Relaxed structures from a DFT study of interstitial H near the interface of pseudomorphic Al0.25Ga0.75As on GaAs(001)

They can include metastable forms and reference structures, such as a clean host or a free molecule. Learned potentials proposed many of the starting structures, and made any amorphous part.

A periodic cell (Al12As96Ga84H, charge -1), relaxed in r2SCAN:
193
Lattice="11.3359 0 0 0 11.3359 0 0 0 34.0223" pbc="T T T"
As 1.413 1.415 0.697
As 7.08 1.415 0.696
As 4.252 4.255 0.696
As 9.92 4.255 0.695
As 1.412 7.083 0.696
As 7.08 7.083 0.696
As 4.253 9.922 0.694
As 9.92 9.923 0.696
Ga 2.834 -0.001 2.118
Ga 8.501 0.002 2.12
Ga 5.666 2.835 2.119
Ga 11.333 2.836 2.12
Ga 2.832 5.669 2.12
Ga 8.501 5.669 2.119
Ga 5.666 8.503 2.118
Ga 11.334 8.504 2.119
As 4.25 1.416 3.53
As 9.917 1.419 3.532
As 1.414 4.253 3.532
As 7.083 4.252 3.53
As 4.249 7.086 3.53
As 9.918 7.085 3.531
As 1.416 9.92 3.53
As 7.082 9.921 3.53
Ga 0.003 0.004 4.952
Ga 5.668 0.002 4.955
Ga 2.829 2.83 4.951
Ga 8.498 2.835 4.955
Ga 5.666 5.669 4.952
Ga 11.334 5.671 4.956
Ga 2.831 8.501 4.954
Ga 8.5 8.503 4.951
As 1.414 1.419 6.369
As 7.084 1.417 6.368
As 4.249 4.248 6.355
As 9.916 4.253 6.364
As 1.416 7.085 6.368
As 7.084 7.085 6.363
As 4.248 9.921 6.362
As 9.921 9.92 6.355
Ga 2.834 -0.001 7.793
Ga 8.516 0.003 7.785
Ga 5.658 2.834 7.787
Ga 11.33 2.839 7.794
Ga 2.83 5.653 7.784
Ga 8.5 5.669 7.789
Ga -0.001 8.511 7.787
Ga 5.665 8.504 7.783
As 4.232 1.436 9.2
As 9.925 1.415 9.206
As 1.418 4.245 9.205
As 7.08 4.25 9.195
As 4.248 7.075 9.182
As 9.918 7.09 9.195
As 1.397 9.937 9.2
As 7.094 9.921 9.182
Ga 5.675 0.017 10.582
Ga 8.502 2.834 10.616
Ga 5.667 5.671 10.619
Ga 11.335 5.667 10.616
Ga 2.816 8.494 10.582
Ga 8.498 8.502 10.619
Ga 0.053 0.071 10.671
Ga 2.762 2.78 10.671
As 4.296 9.874 11.932
As 7.081 1.417 12.031
As 4.233 4.249 12.006
As 9.934 4.236 12.03
As 1.416 7.088 12.031
As 7.102 7.067 12.036
As 9.92 9.936 12.006
As 1.539 1.294 12.159
Ga 0.053 2.78 13.383
Ga 5.669 2.867 13.429
Ga 8.518 5.651 13.442
Ga 5.662 8.507 13.437
Ga 11.302 8.5 13.429
Ga 2.837 5.659 13.451
Ga 8.51 11.333 13.451
Ga 3.253 10.916 13.866
H 4.209 9.958 14.814
As 9.914 1.444 14.851
As 4.281 1.521 14.906
As 1.39 4.254 14.851
As 7.089 4.259 14.866
As 4.244 7.081 14.86
As 9.909 7.081 14.866
As 1.312 9.888 14.905
As 7.089 9.925 14.86
Ga 5.651 0.013 16.264
Ga 11.29 0.022 16.286
Ga 8.494 2.834 16.283
Ga 2.812 2.879 16.29
Ga 0 5.676 16.279
Ga 5.656 5.67 16.271
Ga 2.822 8.52 16.266
Ga 8.499 8.513 16.275
As 1.41 1.419 17.695
As 7.091 1.409 17.711
As 4.25 4.265 17.716
As 9.915 4.258 17.697
As 1.421 7.076 17.71
As 7.074 7.092 17.695
As 4.244 9.929 17.708
As 9.907 9.924 17.717
Ga 2.831 0.003 19.116
Ga 8.499 0.007 19.13
Ga 5.673 2.833 19.11
Ga 11.333 2.837 19.109
Ga 2.827 5.671 19.129
Ga 8.494 5.675 19.107
Ga 0.001 8.496 19.109
Ga 5.657 8.512 19.114
As 4.246 1.425 20.54
As 9.921 1.424 20.547
As 1.413 4.246 20.546
As 7.083 4.256 20.539
As 4.246 7.093 20.546
As 9.911 7.09 20.538
As 1.411 9.921 20.54
As 7.08 9.92 20.547
Al 5.66 0.004 21.948
Al 5.665 5.672 21.948
Al 11.33 5.671 21.946
Al 11.335 0.003 21.951
Ga 2.831 2.835 21.961
Ga 8.499 2.84 21.956
Ga 2.83 8.509 21.957
Ga 8.497 8.505 21.958
As 1.412 1.413 23.379
As 7.077 1.417 23.373
As 4.252 4.258 23.375
As 9.919 4.259 23.376
As 1.409 7.084 23.372
As 7.078 7.083 23.377
As 4.25 9.928 23.378
As 9.919 9.925 23.375
Ga 2.831 0.002 24.795
Ga 8.498 0.004 24.789
Ga 5.665 2.837 24.79
Ga 11.333 2.836 24.79
Ga 2.83 5.672 24.789
Ga 8.499 5.671 24.792
Ga 5.664 8.505 24.79
Ga 11.333 8.504 24.79
As 4.248 1.421 26.215
As 9.914 1.421 26.213
As 1.415 4.253 26.213
As 7.083 4.252 26.214
As 4.246 7.089 26.213
As 9.915 7.089 26.214
As 1.415 9.919 26.215
As 7.083 9.921 26.213
Al 5.666 0.002 27.624
Al 11.333 0.002 27.623
Ga 2.831 2.837 27.633
Ga 8.499 2.836 27.634
Al 5.665 5.67 27.622
Al 11.333 5.67 27.623
Ga 2.831 8.504 27.634
Ga 8.499 8.505 27.633
As 1.411 1.415 29.046
As 7.079 1.415 29.047
As 4.253 4.257 29.047
As 9.921 4.257 29.047
As 1.411 7.082 29.047
As 7.078 7.083 29.046
As 4.253 9.925 29.047
As 9.92 9.925 29.047
Ga 2.832 0.002 30.466
Ga 8.5 0.002 30.466
Ga 5.666 2.836 30.466
Ga 11.334 2.836 30.466
Ga 2.832 5.669 30.466
Ga 8.499 5.67 30.466
Ga 5.666 8.504 30.466
Ga 11.333 8.504 30.466
As 4.248 1.419 31.885
As 9.916 1.419 31.885
As 1.416 4.251 31.885
As 7.084 4.252 31.885
As 4.248 7.087 31.885
As 9.916 7.087 31.885
As 1.416 9.92 31.885
As 7.084 9.919 31.885
Al 5.667 0.002 33.298
Al 11.334 0.002 33.299
Ga 2.832 2.835 33.309
Ga 8.5 2.835 33.308
Al 5.666 5.669 33.299
Al 11.334 5.67 33.299
Ga 2.832 8.503 33.307
Ga 8.5 8.503 33.308

A periodic cell (Al12As96Ga84H, charge -1), relaxed in r2SCAN:
193
Lattice="11.3359 0 0 0 11.3359 0 0 0 34.0223" pbc="T T T"
As 1.414 1.418 0.697
As 7.083 1.418 0.699
As 4.254 4.258 0.698
As 9.922 4.257 0.698
As 1.415 7.086 0.699
As 7.083 7.085 0.697
As 4.254 9.925 0.698
As 9.922 9.925 0.698
Ga 2.834 0.004 2.119
Ga 8.504 0.004 2.12
Ga 0.001 2.838 2.12
Ga 5.669 2.839 2.12
Ga 2.836 5.672 2.12
Ga 8.503 5.672 2.12
Ga 0.001 8.507 2.12
Ga 5.669 8.505 2.119
As 4.251 1.422 3.532
As 9.921 1.421 3.534
As 1.418 4.256 3.533
As 7.085 4.256 3.534
As 4.253 7.089 3.534
As 9.92 7.089 3.533
As 1.418 9.925 3.534
As 7.086 9.922 3.532
Ga 5.669 0.005 4.949
Ga 0.002 0.006 4.956
Ga 2.835 2.84 4.954
Ga 8.503 2.838 4.954
Ga 0.002 5.673 4.953
Ga 5.67 5.674 4.956
Ga 2.837 8.508 4.954
Ga 8.504 8.506 4.954
As 1.419 1.424 6.369
As 7.084 1.419 6.362
As 4.252 4.257 6.366
As 9.921 4.257 6.364
As 1.419 7.09 6.364
As 7.088 7.09 6.369
As 4.255 9.927 6.364
As 9.921 9.924 6.366
Ga 2.841 0.007 7.788
Ga 8.501 0.004 7.786
Ga 0.001 2.843 7.791
Ga 5.669 2.837 7.786
Ga 2.836 5.675 7.789
Ga 8.507 5.673 7.791
Ga 0.004 8.507 7.789
Ga 5.672 8.512 7.788
As 4.252 1.427 9.203
As 9.914 1.424 9.194
As 7.089 4.25 9.194
As 1.419 4.26 9.202
As 4.254 7.095 9.194
As 9.924 7.091 9.202
As 1.424 9.925 9.194
As 7.091 9.924 9.203
Ga 0.005 0.011 10.607
Ga 5.67 0.006 10.622
Ga 2.826 2.837 10.63
Ga 8.502 2.838 10.628
Ga 0.007 5.678 10.63
Ga 5.676 5.676 10.607
Ga 2.846 8.517 10.624
Ga 8.502 8.498 10.631
As 1.406 1.415 12.03
As 7.087 1.423 12.043
As 4.253 4.272 12.018
As 9.922 4.258 12.038
As 1.427 7.098 12.04
As 7.079 7.078 12.029
As 4.259 9.932 12.032
As 9.936 9.925 12.018
Ga 8.544 0.015 13.448
Ga 5.68 2.879 13.448
Ga 2.851 0.014 13.476
Ga 0.002 2.836 13.457
Ga 2.845 5.678 13.465
Ga 8.501 5.674 13.457
Ga 0.007 8.516 13.464
Ga 5.678 8.523 13.476
As 4.208 1.529 14.833
As 7.195 9.879 14.833
As 9.917 1.441 14.887
As 1.409 4.267 14.871
As 7.106 4.252 14.887
As 4.258 7.086 14.88
As 9.932 7.08 14.872
As 1.415 9.929 14.88
H 4.333 10.002 14.917
Ga 5.277 10.947 15.89
Ga 11.329 0.003 16.285
Ga 2.826 2.88 16.307
Ga 5.667 5.663 16.285
Ga 11.319 5.653 16.294
Ga 2.842 8.513 16.308
Ga 8.545 8.497 16.307
Ga 8.435 2.77 16.352
As 6.94 1.275 17.577
As 1.419 1.421 17.706
As 9.896 4.231 17.699
As 4.267 4.259 17.729
As 1.4 7.07 17.704
As 7.085 7.089 17.706
As 9.924 9.938 17.729
As 4.213 9.884 17.807
Ga 8.442 0.057 19.062
Ga 5.723 2.777 19.063
Ga 11.326 2.832 19.118
Ga 2.829 5.67 19.122
Ga 8.497 5.661 19.118
Ga 0 8.499 19.122
Ga 2.822 0.016 19.157
Ga 5.681 8.493 19.157
As 4.26 1.437 20.545
As 9.901 1.411 20.53
As 1.415 4.247 20.543
As 7.076 4.236 20.53
As 9.912 7.085 20.544
As 7.103 9.93 20.545
As 4.246 7.075 20.56
As 1.404 9.916 20.56
Al 5.665 -0.001 21.944
Ga 8.501 2.836 21.948
Al 11.333 5.667 21.948
Al 11.315 0.001 21.95
Ga 2.835 2.835 21.959
Al 5.666 5.65 21.95
Ga 2.833 8.504 21.965
Ga 8.501 8.506 21.959
As 1.407 1.412 23.372
As 7.08 1.414 23.373
As 4.251 4.251 23.386
As 9.919 4.254 23.375
As 1.41 7.08 23.379
As 7.077 7.077 23.372
As 4.255 9.925 23.379
As 9.917 9.921 23.386
Ga 2.829 0.001 24.788
Ga 8.495 0.002 24.793
Ga 5.667 2.829 24.793
Ga 11.334 2.834 24.788
Ga 2.831 5.669 24.794
Ga 8.499 5.668 24.788
Ga 5.667 8.499 24.788
Ga 11.334 8.502 24.794
As 4.246 1.416 26.216
As 9.915 1.419 26.215
As 1.415 4.249 26.216
As 7.084 4.25 26.215
As 4.248 7.088 26.217
As 9.915 7.085 26.216
As 1.417 9.919 26.217
As 7.082 9.917 26.216
Al 5.665 -0.001 27.625
Al 11.334 0.002 27.623
Ga 2.832 2.835 27.633
Ga 8.501 2.836 27.633
Al 5.667 5.669 27.623
Al 11.334 5.668 27.624
Ga 2.833 8.504 27.634
Ga 8.5 8.503 27.633
As 1.411 1.415 29.049
As 7.079 1.414 29.048
As 4.253 4.256 29.048
As 9.921 4.256 29.05
As 1.411 7.082 29.048
As 7.08 7.082 29.049
As 9.921 9.924 29.048
As 4.253 9.924 29.051
Ga 2.833 0.002 30.467
Ga 8.501 0.002 30.466
Ga -0.001 2.836 30.467
Ga 5.667 2.836 30.466
Ga 2.833 5.67 30.466
Ga 8.501 5.67 30.467
Ga -0.001 8.504 30.466
Ga 5.667 8.504 30.467
As 4.25 1.42 31.888
As 9.917 1.42 31.887
As 1.417 4.253 31.887
As 7.085 4.252 31.887
As 4.249 7.088 31.887
As 9.918 7.088 31.887
As 1.417 9.92 31.887
As 7.085 9.921 31.888
Al 0 0.003 33.299
Al 5.668 0.003 33.3
Ga 2.834 2.837 33.308
Ga 8.502 2.837 33.308
Al 0 5.671 33.3
Al 5.668 5.671 33.299
Ga 2.834 8.505 33.308
Ga 8.502 8.505 33.308

A periodic cell (Al12As96Ga84H, net moment 1 μB), relaxed in r2SCAN:
193
Lattice="11.3359 0 0 0 11.3359 0 0 0 34.0223" pbc="T T T"
As 1.417 1.418 0.696
As 7.085 1.418 0.696
As 4.256 4.257 0.696
As 9.924 4.257 0.696
As 1.417 7.086 0.696
As 7.085 7.086 0.696
As 4.256 9.925 0.696
As 9.924 9.925 0.695
Ga 2.838 0.005 2.115
Ga 8.506 0.005 2.115
Ga 0.004 2.839 2.115
Ga 5.671 2.839 2.115
Ga 2.838 5.672 2.115
Ga 8.506 5.673 2.115
Ga 0.003 8.507 2.115
Ga 5.672 8.507 2.115
As 4.255 1.422 3.531
As 9.923 1.421 3.531
As 1.421 4.257 3.531
As 7.088 4.257 3.531
As 4.256 7.089 3.531
As 9.923 7.09 3.531
As 1.42 9.925 3.53
As 7.088 9.924 3.531
Ga 0.005 0.006 4.948
Ga 5.672 0.006 4.948
Ga 2.839 2.84 4.948
Ga 8.507 2.84 4.946
Ga 0.005 5.674 4.948
Ga 5.673 5.673 4.948
Ga 2.838 8.508 4.945
Ga 8.507 8.508 4.948
As 1.422 1.424 6.364
As 7.09 1.423 6.362
As 4.256 4.257 6.364
As 9.924 4.257 6.362
As 1.423 7.092 6.362
As 7.09 7.091 6.364
As 4.255 9.924 6.362
As 9.924 9.925 6.364
Ga 2.839 0.006 7.779
Ga 8.508 0.008 7.78
Ga 0.005 2.843 7.78
Ga 5.675 2.841 7.78
Ga 2.841 5.677 7.78
Ga 8.509 5.675 7.78
Ga 0.007 8.509 7.78
Ga 5.672 8.508 7.778
As 4.257 1.422 9.194
As 9.924 1.426 9.196
As 1.422 4.262 9.195
As 7.092 4.258 9.197
As 4.258 7.092 9.198
As 9.928 7.091 9.195
As 1.423 9.928 9.198
As 7.089 9.926 9.192
Ga 0.002 0.008 10.613
Ga 5.676 0.008 10.611
Ga 2.842 2.844 10.605
Ga 8.51 2.844 10.616
Ga 0.011 5.68 10.618
Ga 5.674 5.672 10.614
Ga 2.84 8.51 10.613
Ga 8.508 8.511 10.605
As 1.419 1.434 12.023
As 7.091 1.426 12.03
As 4.256 4.254 12.026
As 9.928 4.261 12.033
As 1.427 7.097 12.036
As 7.099 7.09 12.024
As 4.261 9.926 12.029
As 9.916 9.928 12.023
Ga 2.857 0.034 13.43
Ga 8.508 0.01 13.445
Ga 5.676 2.844 13.445
Ga 0.004 8.52 13.449
Ga 5.696 8.517 13.438
Ga 0.011 2.849 13.454
Ga 2.851 5.68 13.453
Ga 8.514 5.678 13.453
As 1.4 9.989 14.843
As 4.261 1.431 14.868
As 9.92 1.431 14.863
As 1.427 4.266 14.872
As 7.1 4.251 14.865
As 4.314 7.07 14.851
As 9.927 7.097 14.871
As 7.095 9.93 14.868
H 1.647 7.512 15.086
Ga 2.761 8.417 16.213
Ga 11.323 0.031 16.299
Ga 2.837 2.842 16.286
Ga 8.497 2.828 16.288
Ga 0.004 5.675 16.297
Ga 5.697 5.658 16.292
Ga 8.505 8.506 16.286
Ga 5.653 11.322 16.283
As 1.42 1.427 17.708
As 7.074 1.405 17.699
As 9.914 4.247 17.702
As 4.258 4.256 17.704
As 7.092 7.088 17.707
As 4.211 9.884 17.659
As 9.923 9.924 17.704
As 1.401 7.063 17.763
Ga 5.667 2.829 19.119
Ga 11.331 2.837 19.123
Ga 2.845 5.653 19.146
Ga 8.503 5.665 19.123
Ga 5.649 8.503 19.101
Ga 11.325 8.512 19.144
Ga 2.835 11.321 19.103
Ga 8.497 11.335 19.12
As 4.245 1.408 20.53
As 9.913 1.417 20.54
As 7.085 4.246 20.54
As 4.255 7.088 20.546
As 9.91 7.085 20.549
As 1.42 9.923 20.546
As 7.074 9.913 20.529
As 1.416 4.24 20.551
Al 5.666 11.334 21.947
Al 11.333 0.002 21.954
Ga 2.833 2.821 21.964
Ga 8.5 2.833 21.964
Al 0 5.668 21.956
Al 5.67 5.665 21.954
Ga 2.834 8.502 21.966
Ga 8.489 8.501 21.963
As 1.41 1.409 23.38
As 7.078 1.411 23.372
As 4.253 4.25 23.371
As 9.922 4.254 23.375
As 1.413 7.081 23.376
As 7.078 7.079 23.379
As 4.255 9.924 23.375
As 9.917 9.921 23.371
Ga 8.5 0 24.793
Ga -0.001 2.835 24.796
Ga 5.667 2.833 24.793
Ga 2.834 5.666 24.793
Ga 8.502 5.667 24.796
Ga 5.666 8.502 24.796
Ga 11.333 8.503 24.792
Ga 2.834 11.334 24.797
As 4.249 1.418 26.213
As 9.916 1.418 26.213
As 7.085 4.249 26.213
As 1.418 4.25 26.214
As 4.248 7.085 26.213
As 9.918 7.087 26.214
As 1.416 9.916 26.213
As 7.086 9.918 26.213
Al 0 0.001 27.624
Al 5.668 0.001 27.624
Ga 2.835 2.835 27.636
Ga 8.502 2.834 27.636
Al 0.001 5.669 27.624
Al 5.668 5.668 27.624
Ga 2.833 8.501 27.635
Ga 8.502 8.503 27.636
As 1.413 1.414 29.046
As 7.081 1.414 29.047
As 4.256 4.256 29.047
As 9.923 4.256 29.046
As 1.413 7.082 29.048
As 7.081 7.082 29.046
As 4.255 9.924 29.045
As 9.924 9.924 29.047
Ga 2.835 0.002 30.465
Ga 8.503 0.002 30.466
Ga 0.001 2.836 30.465
Ga 5.669 2.836 30.466
Ga 2.836 5.67 30.466
Ga 8.503 5.67 30.465
Ga 0.001 8.504 30.466
Ga 5.669 8.504 30.465
As 4.252 1.42 31.884
As 9.92 1.42 31.885
As 1.419 4.252 31.885
As 7.087 4.253 31.885
As 4.252 7.088 31.885
As 9.919 7.088 31.885
As 1.419 9.921 31.885
As 7.087 9.92 31.884
Al 0.003 0.004 33.297
Al 5.67 0.003 33.297
Ga 2.836 2.837 33.305
Ga 8.505 2.837 33.306
Al 0.003 5.671 33.298
Al 5.671 5.671 33.297
Ga 2.837 8.505 33.306
Ga 8.504 8.505 33.305

A periodic cell (Al12As96Ga84H, net moment 1 μB), relaxed in r2SCAN:
193
Lattice="11.3359 0 0 0 11.3359 0 0 0 34.0223" pbc="T T T"
As 1.416 1.413 0.697
As 7.083 1.413 0.697
As 4.255 4.252 0.697
As 9.923 4.253 0.697
As 1.415 7.081 0.696
As 7.084 7.082 0.697
As 4.255 9.921 0.696
As 9.923 9.92 0.697
Ga 0.002 2.833 2.115
Ga 5.669 2.833 2.116
Ga 2.834 5.666 2.114
Ga 8.504 5.667 2.116
Ga 0.002 8.5 2.116
Ga 5.67 8.502 2.114
Ga 2.836 11.335 2.116
Ga 8.503 11.335 2.115
As 4.254 1.415 3.532
As 9.921 1.415 3.529
As 1.418 4.25 3.531
As 7.086 4.25 3.53
As 4.252 7.084 3.526
As 9.922 7.083 3.532
As 1.419 9.917 3.53
As 7.087 9.918 3.531
Ga 2.836 2.832 4.946
Ga 8.504 2.832 4.945
Ga 0.002 5.666 4.949
Ga 5.667 5.669 4.941
Ga 2.837 8.499 4.946
Ga 8.505 8.501 4.946
Ga 0.002 11.334 4.943
Ga 5.67 11.334 4.949
As 1.418 1.412 6.36
As 7.089 1.416 6.362
As 9.921 4.247 6.362
As 4.253 4.253 6.357
As 1.422 7.082 6.363
As 7.083 7.083 6.357
As 4.254 9.914 6.363
As 9.924 9.918 6.36
Ga 0.003 2.828 7.777
Ga 5.672 2.839 7.771
Ga 2.837 5.664 7.78
Ga 8.497 5.665 7.771
Ga 0.007 8.502 7.776
Ga 5.673 8.499 7.78
Ga 2.834 11.329 7.776
Ga 8.508 11.334 7.777
As 4.252 1.423 9.177
As 9.923 1.413 9.198
As 1.417 4.245 9.193
As 7.088 4.248 9.196
As 4.254 7.082 9.197
As 9.914 7.085 9.177
As 1.423 9.913 9.2
As 7.091 9.919 9.193
Ga 5.669 0.015 10.591
Ga 2.833 2.821 10.606
Ga 8.505 2.831 10.614
Ga 5.67 5.666 10.613
Ga 11.321 5.667 10.591
Ga 2.841 8.495 10.623
Ga 8.516 8.503 10.606
Ga 0.005 11.331 10.615
As 1.424 1.406 12.036
As 7.092 1.409 12.027
As 4.266 4.222 12.021
As 9.927 4.244 12.027
As 1.4 7.062 12.009
As 7.114 7.07 12.02
As 4.274 9.937 12.009
As 9.93 9.912 12.036
Ga 8.514 0.001 13.447
Ga -0.001 2.822 13.447
Ga 2.791 5.591 13.402
Ga 5.746 8.545 13.402
Ga 5.68 2.819 13.452
Ga 8.518 5.656 13.452
Ga 0.015 8.492 13.455
Ga 2.844 11.321 13.455
H 3.127 8.209 13.805
As 4.079 7.257 14.699
As 4.251 1.415 14.871
As 9.908 1.428 14.871
As 1.408 4.227 14.882
As 7.083 4.253 14.864
As 9.921 7.085 14.871
As 1.403 9.933 14.886
As 7.109 9.928 14.882
Ga 5.669 0.003 16.286
Ga 11.32 0.016 16.283
Ga 2.837 2.824 16.302
Ga 8.495 2.842 16.291
Ga 5.659 5.677 16.272
Ga 11.334 5.668 16.286
Ga 8.512 8.499 16.302
Ga 2.786 8.55 16.376
As 1.41 1.415 17.712
As 7.081 1.419 17.707
As 4.25 4.257 17.705
As 9.918 4.256 17.707
As 1.399 7.071 17.734
As 7.079 7.087 17.705
As 4.266 9.937 17.734
As 9.922 9.927 17.712
Ga 2.83 0.011 19.14
Ga 8.499 0.002 19.127
Ga 5.664 2.836 19.125
Ga 11.334 2.838 19.127
Ga 2.836 5.66 19.137
Ga 8.5 5.672 19.125
Ga 5.676 8.5 19.137
Ga 11.325 8.506 19.14
As 9.915 1.421 20.545
As 7.085 4.251 20.543
As 4.248 7.088 20.549
As 4.247 1.425 20.555
As 1.415 4.248 20.552
As 9.911 7.089 20.555
As 1.418 9.918 20.55
As 7.088 9.921 20.552
Al 5.665 0.002 21.96
Al 11.334 0.003 21.958
Ga 2.831 2.837 21.977
Ga 8.5 2.836 21.969
Al 5.668 5.669 21.958
Al 11.335 5.671 21.961
Ga 2.833 8.503 21.973
Ga 8.499 8.505 21.977
As 1.41 1.413 23.383
As 7.08 1.415 23.38
As 4.255 4.258 23.383
As 9.921 4.257 23.38
As 1.412 7.082 23.383
As 7.078 7.081 23.383
As 4.254 9.924 23.383
As 9.923 9.926 23.383
Ga 2.833 0.001 24.801
Ga 8.501 0.002 24.8
Ga 5.667 2.835 24.8
Ga 11.334 2.835 24.8
Ga 2.834 5.67 24.802
Ga 8.501 5.669 24.8
Ga 0 8.504 24.801
Ga 5.666 8.502 24.802
As 4.249 1.419 26.218
As 9.917 1.42 26.219
As 1.418 4.25 26.218
As 7.086 4.25 26.219
As 4.249 7.087 26.221
As 9.917 7.087 26.218
As 1.418 9.918 26.22
As 7.086 9.919 26.218
Al -0.001 0.001 27.629
Al 5.668 0.001 27.629
Ga 2.833 2.835 27.64
Ga 8.501 2.835 27.641
Al 0 5.669 27.629
Al 5.668 5.669 27.63
Ga 2.833 8.503 27.642
Ga 8.502 8.503 27.64
As 1.413 1.413 29.05
As 7.081 1.413 29.051
As 4.255 4.255 29.05
As 9.923 4.255 29.05
As 1.413 7.081 29.051
As 7.081 7.081 29.05
As 4.255 9.924 29.051
As 9.923 9.923 29.05
Ga 2.834 0 30.469
Ga 8.502 0 30.469
Ga 0 2.834 30.469
Ga 5.668 2.834 30.469
Ga 2.834 5.668 30.469
Ga 8.502 5.668 30.469
Ga 0 8.502 30.469
Ga 5.668 8.502 30.469
As 4.251 1.418 31.887
As 9.919 1.417 31.887
As 1.419 4.25 31.887
As 7.086 4.25 31.887
As 4.251 7.085 31.887
As 9.919 7.085 31.887
As 1.419 9.918 31.887
As 7.087 9.918 31.887
Al 0.001 -0.001 33.3
Al 5.669 0 33.298
Ga 2.835 2.833 33.307
Ga 8.503 2.834 33.307
Al 0.001 5.667 33.298
Al 5.669 5.667 33.3
Ga 2.835 8.501 33.307
Ga 8.503 8.501 33.307

A periodic cell (Al12As96Ga84H, net moment 1 μB), relaxed in r2SCAN:
193
Lattice="11.3359 0 0 0 11.3359 0 0 0 34.0223" pbc="T T T"
As 1.416 1.411 0.699
As 7.084 1.412 0.698
As 4.255 4.251 0.698
As 9.923 4.251 0.698
As 1.416 7.08 0.698
As 7.084 7.08 0.699
As 4.255 9.919 0.697
As 9.923 9.919 0.698
Ga 0.001 2.831 2.117
Ga 5.67 2.831 2.118
Ga 2.835 5.665 2.117
Ga 8.504 5.665 2.118
Ga 0.001 8.499 2.118
Ga 5.669 8.5 2.117
Ga 2.837 11.332 2.118
Ga 8.504 11.334 2.117
As 4.255 1.412 3.533
As 9.922 1.413 3.533
As 1.419 4.248 3.533
As 7.087 4.248 3.534
As 4.253 7.081 3.533
As 9.922 7.08 3.534
As 1.42 9.915 3.533
As 7.086 9.916 3.533
Ga 2.836 2.829 4.947
Ga 5.671 5.665 4.948
Ga 8.504 8.498 4.947
Ga 0.004 11.333 4.948
Ga 8.505 2.83 4.95
Ga 0.003 5.663 4.951
Ga 2.836 8.496 4.951
Ga 5.673 11.333 4.951
As 1.419 1.414 6.366
As 7.093 1.412 6.369
As 4.255 4.245 6.361
As 9.923 4.246 6.368
As 1.421 7.076 6.369
As 7.088 7.08 6.365
As 4.253 9.916 6.364
As 9.924 9.914 6.361
Ga 0.004 2.829 7.786
Ga 5.673 2.832 7.78
Ga 2.837 5.652 7.784
Ga 8.505 5.664 7.783
Ga 0.001 8.496 7.78
Ga 5.67 8.499 7.778
Ga 2.837 11.332 7.782
Ga 8.517 11.332 7.784
As 4.252 1.419 9.194
As 9.932 1.411 9.209
As 1.422 4.237 9.209
As 7.09 4.246 9.199
As 4.256 7.074 9.19
As 9.923 7.079 9.199
As 1.413 9.916 9.194
As 7.095 9.912 9.19
Ga 0.019 -0.001 10.634
Ga 5.685 0.01 10.592
Ga 2.834 2.814 10.635
Ga 8.509 2.83 10.617
Ga 0.003 5.66 10.617
Ga 5.675 5.666 10.614
Ga 2.823 8.484 10.593
Ga 8.503 8.494 10.614
As 7.086 1.418 12.033
As 9.933 4.236 12.037
As 4.25 4.257 12.028
As 1.415 7.083 12.033
As 7.096 7.072 12.034
As 4.274 9.895 11.973
As 9.912 9.919 12.028
As 1.458 1.374 12.075
Ga 5.679 2.857 13.44
Ga 8.512 5.657 13.449
Ga 5.668 8.501 13.438
Ga 11.312 8.49 13.439
Ga 8.5 -0.001 13.454
Ga 0.018 2.815 13.453
Ga 2.834 5.669 13.454
Ga 2.912 11.256 13.535
H 3.986 10.182 14.561
As 9.907 1.426 14.87
As 4.264 1.483 14.89
As 1.408 4.261 14.87
As 7.085 4.261 14.874
As 4.243 7.095 14.864
As 9.907 7.084 14.874
As 1.351 9.903 14.89
As 7.075 9.925 14.864
Ga 5.658 0.016 16.282
Ga 11.304 0.015 16.301
Ga 8.494 2.84 16.295
Ga 2.818 2.865 16.305
Ga 5.658 5.679 16.282
Ga 11.329 5.674 16.291
Ga 2.817 8.51 16.285
Ga 8.49 8.511 16.286
As 1.409 1.421 17.705
As 7.083 1.418 17.711
As 4.252 4.267 17.714
As 9.915 4.257 17.706
As 1.412 7.083 17.711
As 7.075 7.09 17.703
As 4.243 9.93 17.699
As 9.905 9.921 17.714
Ga 2.829 0.004 19.122
Ga 8.494 0.005 19.132
Ga 5.666 2.838 19.124
Ga 11.33 2.838 19.124
Ga 2.828 5.674 19.132
Ga 8.495 5.674 19.121
Ga 5.658 8.511 19.118
Ga 11.331 8.502 19.124
As 4.243 1.424 20.541
As 9.914 1.423 20.546
As 1.414 4.251 20.546
As 7.083 4.254 20.543
As 4.245 7.095 20.545
As 9.91 7.09 20.543
As 1.413 9.921 20.541
As 7.077 9.92 20.545
Al 5.661 0.005 21.954
Al 11.332 0.003 21.955
Ga 2.829 2.837 21.968
Ga 8.498 2.839 21.967
Al 5.663 5.673 21.954
Al 11.33 5.671 21.954
Ga 2.828 8.508 21.967
Ga 8.495 8.505 21.966
As 1.41 1.414 23.378
As 7.076 1.416 23.376
As 4.252 4.259 23.376
As 9.919 4.258 23.378
As 1.408 7.084 23.376
As 7.077 7.083 23.378
As 4.25 9.927 23.378
As 9.918 9.926 23.376
Ga 2.83 0.003 24.799
Ga 8.498 0.003 24.796
Ga 5.664 2.837 24.796
Ga 11.332 2.836 24.797
Ga 2.83 5.671 24.796
Ga 8.498 5.67 24.797
Ga 5.664 8.505 24.797
Ga 11.332 8.504 24.796
As 4.247 1.421 26.216
As 9.915 1.42 26.215
As 1.416 4.251 26.215
As 7.083 4.251 26.216
As 4.246 7.088 26.215
As 9.915 7.088 26.216
As 1.415 9.918 26.216
As 7.083 9.919 26.215
Al 5.666 0.002 27.627
Al 11.333 0.001 27.626
Ga 2.832 2.836 27.638
Ga 8.499 2.835 27.638
Al 5.665 5.669 27.626
Al 11.334 5.669 27.626
Ga 2.831 8.503 27.638
Ga 8.499 8.503 27.638
As 1.411 1.413 29.048
As 7.08 1.413 29.049
As 4.254 4.255 29.049
As 9.922 4.255 29.049
As 1.411 7.081 29.049
As 7.079 7.081 29.049
As 4.254 9.923 29.049
As 9.921 9.923 29.049
Ga 2.833 0 30.468
Ga 8.501 0 30.468
Ga -0.001 2.834 30.468
Ga 5.667 2.834 30.468
Ga 2.833 5.668 30.468
Ga 8.501 5.668 30.468
Ga 5.667 8.502 30.468
Ga 11.335 8.502 30.468
As 4.25 1.417 31.887
As 9.918 1.417 31.887
As 1.418 4.249 31.887
As 7.086 4.249 31.887
As 4.25 7.085 31.887
As 9.918 7.085 31.887
As 1.417 9.917 31.887
As 7.086 9.917 31.887
Al 5.668 -0.001 33.299
Ga 2.834 2.832 33.308
Ga 8.502 2.833 33.307
Al 0 5.667 33.3
Al 5.668 5.667 33.3
Ga 2.834 8.5 33.307
Ga 8.502 8.501 33.308
Al 0.001 11.335 33.3
